Computed values

Ti3Ru2Fe in P4/mmm, No. 123 was studied in DFT (LDA) (remark: doubtful: it includes the strain energy of another functional's geometry), where its enthalpy of formation equals -0.64 eV per atom.
Within WC, K2PdTe2 in Cmc21 (remark: doubtful: it includes the strain energy of another functional's geometry) is found to have an enthalpy of formation of -0.77 eV per atom.
Within DFT (r2SCAN), Fe3CoNi4 in R3m, No. 160 (remark: doubtful) is found to have an enthalpy of formation of 0.01 eV per atom.
Within vdW-DF-cx, BaMgY2O5 in Immm, No. 71 (remark: doubtful: it includes the strain energy of another functional's geometry) is found to have an enthalpy of formation of -3.46 eV per atom.
Cs4AsP5 in Cm was studied in vdW-DF3-opt1, where its enthalpy of formation equals -0.53 eV per atom.
ordered InP0.75As0.25 in I2_12_12_1, No. 24 was studied in r2SCAN+SOC (remark: doubtful: it includes the strain energy of another functional's geometry), where its enthalpy of formation equals -0.38 eV per atom.
Within DFT (r2SCAN), ordered Mg0.4Cd0.2Zn0.4S in I-4m2, No. 119 is found to have an enthalpy of formation of -1.22 eV per atom.
YbPt3 in Pm-3m was studied in DFT (r2SCAN) (remark: doubtful), where its enthalpy of formation equals -0.84 eV per atom.
AsP2S6 in P-31m, No. 162 was studied in r2SCAN+rVV10, where its enthalpy of formation equals -0.09 eV per atom.
Bi3SbS6 in Cmc2_1, No. 36 was studied in DFT (r2SCAN), where its enthalpy of formation equals -0.32 eV per atom.
Within r2SCAN+rVV10, Ga2Sn2Bi in I4/mmm, No. 139 (remark: doubtful: it includes the strain energy of another functional's geometry) is found to have an enthalpy of formation of 0.16 eV per atom.
Within DFT (PBEsol), Ti8Al3Ga3 in C2/m is found to have an enthalpy of formation of -0.44 eV per atom.